Relaxed structures from a DFT study of these cases:
- C on O's site with added H near the interface of amorphous HfO2 on amorphous In3GaZn2O8
- C on O's site near the interface of amorphous HfO2 on amorphous In3GaZn2O8

They can include metastable forms and reference structures, such as a clean host or a free molecule. Learned potentials proposed many of the starting structures, and made any amorphous part.

A periodic cell (CGa10HHf40In30O159Zn20, charge +7), relaxed in r2SCAN:
261
Lattice="11 0 0 0 11 0 0 0 26.6804" pbc="T T T"
O 7.91 0.964 0.004
O 5.295 3.405 0.011
In 1.693 9.262 0.213
O 4.327 5.843 0.378
O 4.986 0.054 0.564
Ga 0.83 4.082 0.77
O 3.407 8.314 0.807
In 9.65 1.849 0.896
O 10.492 5.457 0.943
Zn 4.998 1.871 1.057
O 0.304 7.848 1.21
O 7.034 5.455 1.401
O 7.441 9.641 1.459
Zn 6.921 7.502 1.556
In 1.925 0.986 1.83
In 9.598 9.373 1.78
In 4.829 9.518 1.943
O 0.677 10.299 1.877
Zn 7.195 0.53 1.992
O 0.572 2.624 1.999
Zn 5.737 4.169 2.008
O 1.916 5.065 2.022
In 3.623 6.584 2.152
O 8.778 7.428 2.318
O 9.213 0.423 2.39
In 8.825 5.218 2.363
Ga 0.666 6.439 2.413
O 3.517 2.188 2.46
O 6.334 2.322 2.521
O 9.094 3.176 2.835
O 5.342 7.674 2.854
O 3.089 10.474 3.043
Zn 3.02 3.88 3.22
O 4.619 5.021 3.39
O 2.032 7.313 3.396
O 5.846 10.771 3.44
In 1.472 9.242 3.541
Zn 4.337 0.907 3.686
O 10.544 5.738 3.704
Zn 7.595 2.453 3.954
In 10.914 3.543 3.978
O 10.323 9.213 4.012
In 10.005 0.281 4.283
O 7.872 5.527 4.35
In 9.171 7.37 4.485
O 0.61 1.483 4.592
In 5.839 6.448 4.588
O 1.955 3.865 4.907
O 8.117 0.697 4.986
O 7.234 8.011 5.039
In 6.715 9.927 5.088
O 3.754 1.394 5.556
O 3.885 6.816 5.67
H 4.399 2.068 5.83
O 7.107 3.067 5.786
O 9.877 3.771 5.79
O 1.801 9.262 5.8
Ga 8.143 4.61 5.947
In 1.836 2.138 6.125
O 4.763 9.61 6.09
In 2.668 5.289 6.291
O 6.249 5.483 6.475
O 9.722 7.627 6.517
Ga 3.481 8.352 6.495
C 1.408 10.235 6.551
O 0.18 10.556 6.677
In 7.722 1.378 6.986
Zn 5.604 3.637 6.986
Ga 4.371 0.097 7.07
Zn 9.461 9.38 7.145
O 7.67 10.2 7.08
O 2.293 10.945 7.184
O 5.611 1.437 7.281
O 3.738 3.924 7.48
O 1.045 5.492 7.488
In 10.597 4.004 7.774
O 8.619 5.077 7.764
O 0.978 2.32 7.993
Ga 9.058 6.851 8.013
Zn 6.108 6.399 8.062
O 9.167 2.212 8.181
O 2.804 8.095 8.166
O 7.486 7.639 8.733
In 10.633 0.748 8.838
O 4.613 10.428 8.815
Zn 1.447 6.712 8.941
In 6.724 9.697 8.894
O 6.173 3.569 8.978
O 9.898 9.775 9.006
Zn 5.539 1.559 9.327
O 10.382 6.909 9.317
O 7.21 0.649 9.532
Zn 2.086 2.12 9.607
In 4.263 4.365 9.605
In 2.727 9.666 9.569
In 8.101 3.636 9.662
O 5.264 6.34 9.78
O 10.152 4.178 9.894
O 1.494 0.244 9.973
O 3.945 2.265 10.081
O 2.618 5.607 10.176
Ga 10.514 8.682 10.359
O 1.356 8.155 10.515
O 10.073 1.101 10.758
Ga 9.822 5.9 10.84
O 6.452 9.146 10.894
In 7.011 7.14 10.993
O 8.019 5.346 11.103
In 3.765 7.137 11.143
O 1.544 2.819 11.319
O 9.129 7.76 11.325
In 8.11 0.743 11.385
O 3.639 9.233 11.443
O 8.264 2.812 11.668
In 10.454 2.978 11.786
Zn 0.698 0.406 11.878
Ga 5.238 10.067 11.902
O 4.061 4.163 12.046
In 1.96 4.737 12.071
O 10.868 9.631 12.092
O 5.637 0.88 12.176
In 3.879 2.073 12.239
O 10.842 5.225 12.216
O 5.434 6.847 12.508
In 1.345 8.298 12.829
Zn 7.977 4.306 12.93
O 2.626 6.599 12.937
O 7.921 10.551 13.014
In 9.174 8.814 13.2
O 2.577 0.887 13.335
O 10.761 1.47 13.251
Ga 4.949 5.215 13.29
O 6.304 4.096 13.734
O 5.209 9.85 13.756
O 1.248 3.909 13.945
O 10.716 7.461 13.862
O 7.756 7.587 13.999
Zn 5.933 8.009 14.111
Hf 6.437 0.416 14.395
O 9.225 4.461 14.376
Hf 10.962 5.546 14.429
Zn 3.323 10.388 14.411
O 2.325 8.701 14.635
Hf 1.208 2.014 14.715
Zn 9.887 0.65 14.905
O 5.126 1.891 15.001
O 4.306 5.35 15.009
O 8.162 0.291 15.442
O 0.618 10.907 15.365
Hf 3.171 7.044 15.505
Zn 8.277 6.715 15.608
O 10.528 2.404 15.726
O 4.953 8.004 15.73
Hf 5.825 3.882 15.76
O 1.487 5.938 15.811
O 2.504 2.358 16.213
O 9.97 5.903 16.239
O 5.895 10.793 16.239
O 7.471 2.701 16.264
O 3.147 10.693 16.319
O 6.966 5.404 16.374
Hf 9.23 3.807 16.459
Hf 1.383 9.714 16.783
Hf 4.348 1.205 16.898
O 7.669 7.942 17.051
O 4.711 3.372 17.324
O 2.551 7.857 17.311
Hf 5.849 8.94 17.296
Hf 7.814 0.88 17.383
O 10.832 8.257 17.381
O 0.136 4.122 17.59
Hf 0.63 6.363 17.678
O 9.539 10.672 17.673
Hf 2.007 3.299 17.913
O 9.235 2.088 18.223
O 8.618 4.619 18.212
O 5.969 1.275 18.346
Hf 7.084 6.006 18.373
Hf 9.079 8.791 18.361
O 5.338 7.385 18.463
O 1.321 10.664 18.516
O 4.526 9.923 18.566
O 7.272 10.034 18.555
O 3.372 1.886 18.688
O 2.197 5.167 18.696
O 0.89 2.134 19.122
Hf 10.5 0.559 19.268
O 5.99 4.808 19.373
Hf 3.647 8.159 19.448
Hf 5.253 2.995 19.47
Hf 10.059 3.676 19.451
O 10.694 5.867 19.508
O 8.365 7.17 19.493
O 1.531 7.715 19.757
O 10.04 9.472 20.016
Hf 2.533 0.679 20.134
Hf 5.934 10.732 20.09
O 6.838 2.407 20.52
Hf 1.562 5.765 20.642
O 9.825 1.941 20.701
O 3.653 6.56 20.677
O 4.533 1.048 20.759
O 8.73 4.504 20.753
O 2.746 9.713 20.771
O 5.115 9.045 20.942
O 0.655 0.188 21.024
O 0.501 3.983 21.039
O 4.32 3.681 21.18
Hf 9.322 6.347 21.154
Hf 0.733 9.064 21.205
O 7.374 10.683 21.423
O 2.32 1.931 21.75
O 0.143 6.961 21.89
Hf 7.506 3.459 21.993
Hf 0.328 2.138 22.077
O 8.038 7.605 22.094
Hf 4.433 5.478 22.237
O 6.445 5.188 22.409
O 2.296 5.58 22.538
Hf 3.931 9.135 22.615
Hf 4.171 2.163 22.685
Hf 8.228 9.509 22.669
O 1.99 8.549 22.838
O 10.243 9.389 22.808
O 4.224 0.033 23.145
O 8.89 5.38 23.12
O 6.225 2.342 23.293
O 8.942 2.589 23.272
O 4.813 7.366 23.306
O 0.649 0.654 23.729
O 4.096 4.057 23.689
O 0.473 3.237 23.823
Hf 7.276 6.58 23.79
Hf 1.414 6.834 23.781
O 7.277 8.627 24.281
O 8.636 10.878 24.299
Hf 9.754 4.167 24.508
O 3.263 1.851 24.616
Hf 7.564 1.676 24.669
Hf 10.546 10.251 24.668
O 10.988 5.877 24.872
O 3.711 9.19 24.898
O 6.153 0.179 24.985
O 5.791 5.826 25.036
O 2.833 6.271 25.078
Hf 1.211 1.911 25.25
O 0.599 8.464 25.241
Hf 4.143 0.104 25.254
O 8.082 3.478 25.504
Hf 3.851 4.385 25.645
O 8.45 6.303 25.55
Hf 4.511 7.397 25.603
Hf 7.324 9.829 26.045
O 10.845 0.597 26.185
O 10.64 3.17 26.227
Hf 10.15 7.076 26.247
Zn 6.928 4.813 26.259
O 9.318 9.073 26.26
O 2.205 3.489 26.36
O 2.372 0.299 26.491
O 6.008 8.331 26.629

A periodic cell (CGa10HHf40In30O159Zn20, charge +7), relaxed in r2SCAN:
261
Lattice="11 0 0 0 11 0 0 0 26.6804" pbc="T T T"
O 7.969 0.945 0.013
O 5.295 3.386 0.024
In 1.723 9.209 0.185
O 4.341 5.832 0.377
O 4.86 0.106 0.589
Ga 0.864 4.022 0.806
O 3.453 8.315 0.803
In 9.716 1.815 0.927
O 10.528 5.431 0.96
Zn 5.052 1.884 1.162
O 0.348 7.829 1.201
O 7.053 5.452 1.384
Zn 6.933 7.486 1.534
O 7.41 9.678 1.476
In 2.081 0.936 1.685
In 9.619 9.373 1.771
O 0.73 10.304 1.843
In 4.894 9.55 1.949
Zn 7.24 0.559 2.007
O 0.662 2.531 2.036
Zn 5.76 4.192 2.021
O 1.936 5.029 2.031
In 3.65 6.592 2.144
O 8.79 7.419 2.257
O 9.262 0.409 2.434
O 6.492 2.383 2.45
In 8.836 5.212 2.351
Ga 0.69 6.415 2.393
O 3.564 2.132 2.592
O 5.367 7.688 2.839
O 9.19 3.191 2.853
O 3.108 10.431 3.017
Zn 3.061 3.869 3.22
O 4.636 5.039 3.39
O 2.055 7.265 3.401
In 1.5 9.2 3.498
O 5.819 10.857 3.482
O 10.557 5.778 3.709
Zn 4.208 0.818 3.938
O 10.344 9.154 3.914
Zn 7.662 2.447 3.955
In 10.933 3.641 4.037
H 1.325 1.429 4.127
In 10.046 0.2 4.336
O 7.878 5.548 4.341
In 9.175 7.375 4.465
In 5.845 6.484 4.586
O 0.613 1.582 4.764
O 1.958 3.937 4.891
O 8.177 0.695 5.001
O 7.251 8.043 5.003
In 6.721 9.957 5.084
O 3.888 6.938 5.627
O 3.424 1.038 5.706
O 7.138 3.064 5.749
O 1.775 9.322 5.746
O 9.861 3.813 5.81
Ga 8.109 4.628 5.947
In 2.609 5.482 6.192
O 4.836 9.611 6.178
In 2.225 2.486 6.417
O 6.185 5.444 6.441
O 10.941 10.509 6.367
O 9.698 7.632 6.51
Ga 3.459 8.451 6.514
C 1.179 10.158 6.553
Zn 5.522 3.543 6.855
Ga 4.404 0.195 7.017
In 7.752 1.396 6.989
O 7.625 10.217 7.085
Zn 9.383 9.38 7.164
O 5.656 1.5 7.263
O 3.632 3.931 7.339
O 1.031 5.488 7.461
O 1.809 10.648 7.525
In 10.573 3.995 7.787
O 8.571 5.09 7.769
Zn 6.108 6.36 8.038
Ga 9.037 6.858 8.007
O 0.998 2.347 8.064
O 9.188 2.213 8.197
O 2.845 8.034 8.177
O 7.452 7.655 8.703
In 10.699 0.746 8.845
In 6.603 9.714 8.846
O 4.523 10.529 8.774
O 6.131 3.618 8.919
Zn 1.429 6.703 8.931
O 10.007 9.775 8.961
Zn 5.52 1.594 9.304
O 10.363 6.907 9.309
O 7.171 0.65 9.507
In 2.659 9.683 9.515
In 8.058 3.661 9.646
In 4.258 4.388 9.603
Zn 2.075 2.123 9.706
O 5.248 6.349 9.758
O 10.12 4.193 9.892
O 1.512 0.277 10.112
O 3.945 2.316 10.091
O 2.606 5.603 10.156
Ga 10.51 8.682 10.353
O 1.343 8.147 10.502
O 10.046 1.098 10.748
Ga 9.797 5.91 10.839
O 6.395 9.165 10.849
In 6.99 7.166 10.957
O 7.99 5.365 11.093
In 3.744 7.168 11.103
O 9.103 7.781 11.306
In 8.078 0.746 11.352
O 1.515 2.861 11.37
O 3.606 9.257 11.403
O 8.229 2.822 11.647
In 10.422 2.979 11.767
Zn 0.664 0.406 11.912
Ga 5.195 10.086 11.882
O 4.048 4.194 12.051
In 1.943 4.77 12.078
O 10.853 9.625 12.093
O 5.631 0.892 12.164
O 10.817 5.24 12.217
In 3.903 2.11 12.274
O 5.419 6.878 12.482
In 1.341 8.313 12.83
Zn 7.965 4.317 12.919
O 2.626 6.626 12.911
O 7.901 10.554 12.989
In 9.159 8.822 13.191
O 10.748 1.49 13.256
Ga 4.939 5.254 13.282
O 2.593 0.933 13.367
O 6.289 4.12 13.719
O 5.189 9.865 13.738
O 10.707 7.478 13.86
O 1.243 3.947 13.966
O 7.744 7.6 13.999
Zn 5.921 8.03 14.088
Hf 6.438 0.415 14.379
O 9.206 4.477 14.374
Hf 10.945 5.564 14.431
Zn 3.312 10.411 14.416
O 2.322 8.715 14.64
Hf 1.207 2.05 14.705
Zn 9.895 0.659 14.915
O 5.13 1.899 14.982
O 4.304 5.371 15.007
O 8.166 0.285 15.428
O 0.627 10.921 15.362
Hf 3.173 7.062 15.514
Zn 8.267 6.72 15.6
O 10.523 2.415 15.727
Hf 5.826 3.89 15.745
O 4.959 8.02 15.72
O 1.478 5.969 15.807
O 2.505 2.367 16.209
O 9.961 5.909 16.244
O 5.898 10.8 16.229
O 7.469 2.7 16.252
O 3.152 10.699 16.329
O 6.971 5.401 16.373
Hf 9.222 3.814 16.454
Hf 1.385 9.724 16.776
Hf 4.355 1.215 16.888
O 7.671 7.942 17.052
O 4.72 3.374 17.315
O 2.567 7.867 17.32
Hf 5.853 8.944 17.29
Hf 7.817 0.877 17.371
O 10.839 8.258 17.381
O 0.138 4.128 17.586
Hf 0.63 6.363 17.678
O 9.546 10.669 17.663
Hf 2.007 3.299 17.911
O 9.233 2.083 18.222
O 8.617 4.613 18.215
O 5.975 1.277 18.339
Hf 7.086 6.006 18.371
Hf 9.084 8.788 18.356
O 5.342 7.382 18.453
O 7.279 10.037 18.548
O 1.325 10.665 18.514
O 4.536 9.92 18.568
O 3.377 1.89 18.683
O 2.203 5.168 18.692
O 0.889 2.133 19.117
Hf 10.502 0.554 19.263
Hf 10.062 3.67 19.445
O 5.995 4.808 19.376
Hf 3.653 8.154 19.439
Hf 5.261 2.993 19.464
O 10.698 5.861 19.509
O 8.374 7.165 19.49
O 1.535 7.708 19.755
O 10.046 9.469 20.012
Hf 2.541 0.673 20.127
Hf 5.943 10.729 20.087
O 6.84 2.397 20.525
Hf 1.572 5.759 20.641
O 9.827 1.936 20.7
O 3.663 6.56 20.678
O 4.54 1.044 20.751
O 8.737 4.492 20.755
O 2.755 9.707 20.767
O 5.129 9.038 20.937
O 0.663 0.185 21.016
O 0.51 3.977 21.033
Hf 9.333 6.334 21.148
O 4.327 3.675 21.177
Hf 0.745 9.059 21.2
O 7.385 10.671 21.422
O 2.331 1.921 21.746
O 0.155 6.949 21.891
Hf 7.524 3.437 21.999
Hf 0.336 2.134 22.067
O 8.047 7.587 22.09
Hf 4.449 5.469 22.234
O 6.461 5.165 22.416
O 2.311 5.566 22.535
Hf 3.949 9.12 22.609
Hf 4.188 2.154 22.675
Hf 8.243 9.492 22.659
O 2.004 8.536 22.834
O 10.256 9.378 22.798
O 4.264 0.019 23.133
O 8.911 5.364 23.122
O 6.244 2.32 23.306
O 8.961 2.573 23.283
O 4.835 7.352 23.302
O 0.652 0.645 23.707
O 4.117 4.05 23.692
O 0.482 3.234 23.82
Hf 7.296 6.56 23.79
Hf 1.426 6.82 23.777
O 7.307 8.608 24.281
O 8.65 10.855 24.299
Hf 9.766 4.163 24.521
O 3.274 1.84 24.593
Hf 7.591 1.663 24.684
Hf 10.566 10.241 24.657
O 0.011 5.858 24.883
O 3.738 9.178 24.886
O 6.177 0.167 25.035
O 5.811 5.815 25.039
O 2.849 6.264 25.078
Hf 4.162 0.1 25.236
Hf 1.216 1.903 25.224
O 0.601 8.441 25.226
O 8.098 3.466 25.509
O 8.476 6.277 25.549
Hf 3.864 4.367 25.649
Hf 4.533 7.387 25.599
Hf 7.366 9.812 26.04
O 10.845 0.598 26.159
O 10.67 3.16 26.249
Zn 6.922 4.775 26.259
Hf 10.167 7.051 26.259
O 9.344 9.059 26.281
O 2.344 0.241 26.381
O 2.241 3.431 26.387
O 6.04 8.328 26.617

A periodic cell (CGa10HHf40In30O159Zn20, charge +7), relaxed in r2SCAN:
261
Lattice="11 0 0 0 11 0 0 0 26.6804" pbc="T T T"
O 5.277 3.401 0.017
In 1.681 9.271 0.242
O 4.328 5.854 0.382
O 4.992 0.071 0.567
Ga 0.833 4.078 0.783
O 3.415 8.333 0.805
In 9.653 1.856 0.893
O 10.493 5.463 0.943
Zn 4.973 1.883 1.116
O 0.294 7.86 1.216
O 7.04 5.476 1.385
O 7.42 9.655 1.467
Zn 6.911 7.517 1.557
In 1.944 0.988 1.847
In 9.585 9.38 1.784
O 0.663 10.313 1.917
Zn 7.175 0.548 1.969
O 0.585 2.616 2.008
Zn 5.734 4.196 1.99
O 1.919 5.077 2.017
In 4.811 9.557 1.97
In 3.623 6.607 2.153
O 8.771 7.443 2.321
O 9.202 0.428 2.367
O 6.405 2.365 2.444
In 8.82 5.218 2.357
Ga 0.667 6.446 2.41
O 3.531 2.173 2.528
O 9.119 3.184 2.839
O 5.341 7.706 2.862
O 3.075 10.458 3.057
Zn 3.029 3.891 3.223
O 4.62 5.046 3.376
O 2.025 7.324 3.397
O 5.804 10.829 3.459
In 1.455 9.248 3.586
O 10.536 5.756 3.699
Zn 4.247 0.897 3.867
Zn 7.591 2.454 3.926
In 10.912 3.569 4.012
O 10.305 9.237 4.064
In 10.034 0.33 4.234
O 7.854 5.543 4.339
In 9.164 7.357 4.477
In 5.831 6.462 4.589
O 0.567 1.558 4.686
O 1.947 3.935 4.894
O 8.136 0.671 4.957
O 7.241 8.02 5.07
In 6.707 9.939 5.06
O 3.667 1.266 5.652
O 7.111 3.044 5.736
O 3.888 6.872 5.661
O 9.836 3.847 5.797
O 1.768 9.271 5.846
Ga 8.072 4.62 5.95
In 1.959 2.211 6.122
O 4.855 9.607 6.231
In 2.679 5.34 6.28
O 6.194 5.398 6.442
O 9.749 7.61 6.519
Ga 3.508 8.395 6.53
C 1.369 10.193 6.66
O 0.123 10.525 6.784
In 7.771 1.382 6.934
Zn 5.486 3.448 6.851
Zn 9.42 9.399 6.924
Ga 4.36 0.22 7.009
O 7.69 10.198 7.077
O 5.718 1.424 7.326
O 2.225 10.808 7.377
O 3.698 3.929 7.471
O 1.04 5.544 7.467
In 10.604 4.045 7.739
O 8.573 5.104 7.78
O 1.031 2.377 7.982
Zn 6.119 6.3 8.04
Ga 9.028 6.877 8.008
O 9.187 2.22 8.156
O 2.884 8.066 8.21
O 7.439 7.647 8.691
In 10.715 0.854 8.79
In 6.517 9.654 8.772
O 4.552 10.543 8.806
Zn 1.473 6.713 8.932
O 6.173 3.542 8.96
O 9.827 9.768 9.051
Zn 5.604 1.537 9.333
O 10.354 6.928 9.322
H 8.997 10.137 9.402
O 7.26 0.504 9.533
In 2.725 9.697 9.547
Zn 2.142 2.127 9.609
In 8.092 3.663 9.621
In 4.276 4.343 9.571
O 5.276 6.305 9.765
O 10.148 4.179 9.863
O 1.467 0.259 9.987
O 3.988 2.251 10.111
O 2.63 5.593 10.156
Ga 10.537 8.608 10.431
O 1.357 8.158 10.47
O 10.022 1.047 10.707
Ga 9.812 5.876 10.825
O 6.353 9.109 10.813
In 6.996 7.142 10.959
O 8.012 5.352 11.089
In 3.776 7.136 11.105
O 1.513 2.827 11.284
O 9.098 7.772 11.336
In 8.049 0.769 11.415
O 3.599 9.237 11.446
O 8.265 2.828 11.644
In 10.443 2.955 11.746
Zn 0.664 0.397 11.847
Ga 5.222 10.049 11.892
In 1.956 4.73 12.044
O 4.052 4.162 12.059
O 10.887 9.605 12.1
O 5.683 0.861 12.162
O 10.833 5.218 12.201
In 3.946 2.082 12.274
O 5.434 6.852 12.495
In 1.386 8.303 12.848
Zn 7.977 4.316 12.923
O 2.631 6.597 12.89
O 7.917 10.515 13.009
O 10.765 1.458 13.225
In 9.182 8.802 13.227
O 2.615 0.908 13.342
Ga 4.94 5.227 13.287
O 6.299 4.097 13.717
O 5.205 9.843 13.745
O 1.256 3.911 13.931
O 10.736 7.458 13.851
O 7.759 7.575 14.011
Zn 5.936 8.001 14.102
Hf 6.449 0.392 14.4
O 9.226 4.46 14.368
Hf 10.97 5.539 14.419
Zn 3.329 10.397 14.42
Hf 1.224 2.018 14.691
O 2.353 8.692 14.652
Zn 9.908 0.641 14.912
O 5.138 1.878 14.977
O 4.316 5.354 15.014
O 0.638 10.895 15.349
O 8.179 0.277 15.437
Hf 3.191 7.044 15.539
Zn 8.282 6.703 15.615
O 10.539 2.398 15.705
Hf 5.837 3.877 15.748
O 4.974 8.004 15.733
O 1.494 5.941 15.802
O 2.507 2.353 16.2
O 7.48 2.689 16.25
O 9.98 5.894 16.23
O 5.905 10.786 16.239
O 3.156 10.69 16.328
O 6.971 5.395 16.373
Hf 9.238 3.798 16.452
Hf 1.392 9.712 16.788
Hf 4.36 1.204 16.895
O 7.682 7.933 17.057
O 4.722 3.359 17.308
O 2.567 7.857 17.326
Hf 5.863 8.933 17.305
Hf 7.825 0.873 17.381
O 10.843 8.249 17.381
O 0.142 4.114 17.579
Hf 0.63 6.347 17.672
O 9.553 10.666 17.669
Hf 2.012 3.291 17.905
O 9.244 2.084 18.215
O 8.629 4.613 18.203
O 5.979 1.271 18.342
Hf 7.095 5.999 18.374
Hf 9.091 8.785 18.364
O 5.349 7.379 18.467
O 1.328 10.662 18.517
O 4.54 9.917 18.569
O 7.285 10.032 18.554
O 3.379 1.881 18.681
O 2.2 5.159 18.687
O 0.897 2.132 19.118
Hf 10.507 0.555 19.27
Hf 10.066 3.673 19.45
O 5.996 4.8 19.363
Hf 5.26 2.99 19.472
O 10.702 5.862 19.502
O 8.376 7.165 19.493
Hf 3.659 8.158 19.46
O 1.545 7.715 19.767
O 10.049 9.471 20.017
Hf 2.54 0.681 20.137
Hf 5.941 10.732 20.092
O 6.846 2.405 20.518
Hf 1.571 5.763 20.642
O 9.832 1.94 20.697
O 8.731 4.501 20.742
O 3.664 6.547 20.673
O 4.539 1.048 20.757
O 2.755 9.716 20.775
O 5.123 9.045 20.948
O 0.662 0.189 21.025
O 0.503 3.982 21.038
O 4.33 3.68 21.182
Hf 9.329 6.341 21.158
Hf 0.743 9.063 21.209
O 7.387 10.681 21.418
O 2.324 1.934 21.749
O 0.151 6.959 21.887
Hf 7.511 3.461 21.994
Hf 0.331 2.138 22.082
O 8.047 7.601 22.09
Hf 4.437 5.477 22.246
O 6.449 5.188 22.407
O 2.299 5.582 22.538
Hf 3.939 9.142 22.626
Hf 4.175 2.163 22.691
Hf 8.242 9.507 22.663
O 1.999 8.55 22.841
O 10.256 9.383 22.809
O 4.229 0.042 23.147
O 8.892 5.374 23.113
O 6.229 2.343 23.289
O 8.95 2.59 23.268
O 4.821 7.367 23.305
O 0.653 0.656 23.73
O 4.096 4.054 23.694
O 0.477 3.238 23.827
Hf 7.277 6.582 23.79
Hf 1.419 6.837 23.785
O 7.288 8.629 24.273
O 8.646 10.877 24.288
Hf 9.756 4.17 24.51
O 3.26 1.848 24.62
Hf 7.572 1.671 24.665
Hf 10.553 10.251 24.67
O 10.991 5.88 24.869
O 3.727 9.197 24.892
O 6.158 0.175 24.978
O 5.791 5.824 25.034
O 2.837 6.275 25.077
Hf 4.15 0.11 25.266
Hf 1.214 1.912 25.256
O 0.604 8.467 25.25
O 8.082 3.478 25.498
O 8.457 6.3 25.539
Hf 4.516 7.403 25.608
Hf 3.85 4.39 25.651
Hf 7.326 9.83 26.042
O 10.854 0.594 26.186
O 10.643 3.174 26.231
Hf 10.151 7.078 26.246
Zn 6.924 4.805 26.254
O 9.316 9.074 26.265
O 2.205 3.49 26.365
O 2.376 0.298 26.509
O 6.026 8.324 26.612
O 7.927 0.956 26.664
